Calculated properties

PET-OMat-S (machine-learned potential) run on CSi4 (C2/m, #12) finished: elastic Debye temperature = 692.5 K
LDA run on Co (Fm-3m, #225) finished: elastic Debye temperature = 546.7 K [experiment: Debye temperature 410 K (cubic)]
MACE-MPA-0 (machine-learned potential) run on MnFeCo (Fmm2, #42) finished: elastic Debye temperature = 415.6 K
PBEsol run on wurtzite BN finished: elastic Debye temperature = 1906 K [experiment: Debye temperature 1460 K (w-BN (wurtzite))]
PBE run on CoGa2 (P4/mmm, #123) finished: elastic Debye temperature = 370.2 K
PBE run on Cd4Mg2S5Te (P3m1, #156) finished: elastic Debye temperature = 227.7 K
LDA run on In2AlP3 (P3m1, #156) finished: elastic Debye temperature = 350.9 K
PBE run on 2H-SiC finished: elastic Debye temperature = 1143 K [experiment: SiC (3C, F-43m): Debye temperature 1200 K]
PBEsol run on MgZnPI (P3m1, #156) finished: elastic Debye temperature = 192.4 K
PBEsol run on ScGaAlN3 (P3m1, #156) finished: elastic Debye temperature = 807.2 K
PBEsol+D3 run on ordered MgS0.75Te0.25 (P3m1, #156) finished: elastic Debye temperature = 266.2 K
MACE-MPA-0 (machine-learned potential) run on SnSi5Ge6 (Cm, #8) finished: elastic Debye temperature = 340.3 K
LDA run on Mg2CdHg2Te5 (I-4m2) finished: elastic Debye temperature = 157.7 K
PET-OMAD-S (machine-learned potential) run on LiNbO3 (P4/mbm, #127) finished: elastic Debye temperature = 683.4 K [experiment: LiNbO3 (R3c): Debye temperature 583 K (4 to 10 K, calorimetric, niobium-rich crystal, heat capacity)]
PBE run on ZrWC2 (P-6m2, #187) finished: elastic Debye temperature = 546.7 K
PBEsol run on MoCo3 (Pm-3m, #221), in the NbCo3 lattice finished: elastic Debye temperature = 554.2 K